{"compound": "cubic Mn31OsN32", "space_group": "No. 221", "method": "DFT-r2SCAN", "net magnetic moment μ [μ_B/atom]": 0.0}
{"compound": "monoclinic Cu4Ga3BTe8", "space_group": "No. 5", "method": "r2SCAN+rVV10", "net magnetic moment μ [μ_B/atom]": 0.0}
{"compound": "tetragonal SrAgTeF", "space_group": "No. 129", "method": "r2SCAN+rVV10", "net magnetic moment μ [μ_B/atom]": 0.0}
{"compound": "monoclinic RbLiO", "space_group": "No. 11", "method": "DFT-HSE06", "net magnetic moment μ [μ_B/atom]": 0.0}
{"compound": "cubic ordered MnCoNiGe0.25Si0.75", "space_group": "No. 215", "method": "DFT-r2SCAN", "net magnetic moment μ [μ_B/atom]": 1.5}
{"compound": "monoclinic YZr2O5Cl", "space_group": "No. 14", "method": "r2SCAN+rVV10", "net magnetic moment μ [μ_B/atom]": 0.0}
{"compound": "orthorhombic Os2Si3", "space_group": "No. 60", "method": "DFT-r2SCAN", "net magnetic moment μ [μ_B/atom]": 0.0}
{"compound": "monoclinic Cs3Li2MgPSeS", "space_group": "No. 11", "method": "rev-vdW-DF2", "net magnetic moment μ [μ_B/atom]": 0.0}
{"compound": "VS", "space_group": "P63/mmc", "method": "DFT-r2SCAN", "net magnetic moment μ [μ_B/atom]": 0.0}
{"compound": "FeTi3TaO10", "space_group": "Imma", "method": "r2SCAN+U", "net magnetic moment μ [μ_B/atom]": 0.0}
{"compound": "Sr4La5In5Ta2O24", "space_group": "P1", "method": "DFT-r2SCAN", "net magnetic moment μ [μ_B/atom]": 0.0}
{"compound": "orthorhombic Ho2Co2Al", "space_group": "No. 71", "method": "DFT-r2SCAN", "remark": "4f moments left out", "net magnetic moment μ [μ_B/atom]": 0.0}
{"compound": "tetragonal TlTcO4", "method": "r2SCAN+rVV10", "net magnetic moment μ [μ_B/atom]": 0.0}
{"compound": "triclinic Ta48MnSi15", "space_group": "No. 1", "method": "DFT-r2SCAN", "remark": "the magnetic order is undecided", "net magnetic moment μ [μ_B/atom]": 0.0}
{"compound": "tetragonal Fe9Co4Zn12", "space_group": "No. 139", "method": "DFT-r2SCAN", "net magnetic moment μ [μ_B/atom]": 1.3}
{"compound": "orthorhombic Sr6Mn2Fe2O13", "space_group": "No. 65", "method": "DFT-r2SCAN", "net magnetic moment μ [μ_B/atom]": 0.0}
{"compound": "tetragonal Ta2WSn", "space_group": "No. 129", "method": "DFT-r2SCAN", "net magnetic moment μ [μ_B/atom]": 0.0}
{"compound": "CsNO3", "space_group": "Pa-3", "method": "DFT-r2SCAN", "net magnetic moment μ [μ_B/atom]": 0.0}
{"compound": "ZrTe5", "space_group": "Cmcm", "method": "r2SCAN+D4", "net magnetic moment μ [μ_B/atom]": 0.0}
{"compound": "trigonal Ba24Rh(BO3)8P7", "space_group": "No. 164", "method": "DFT-r2SCAN", "net magnetic moment μ [μ_B/atom]": 0.0}
{"compound": "SrSnF6", "space_group": "P42/m", "method": "rev-vdW-DF2", "net magnetic moment μ [μ_B/atom]": 0.0}
{"compound": "alpha-Nb2C", "space_group": "No. 62", "method": "DFT-r2SCAN", "net magnetic moment μ [μ_B/atom]": 0.0}
{"compound": "tetragonal Cu2ZnAl3PS5", "space_group": "No. 81", "method": "DFT-r2SCAN", "net magnetic moment μ [μ_B/atom]": 0.0}
{"compound": "rhombohedral TiW2N3", "space_group": "No. 155", "method": "DFT-r2SCAN", "net magnetic moment μ [μ_B/atom]": 0.0}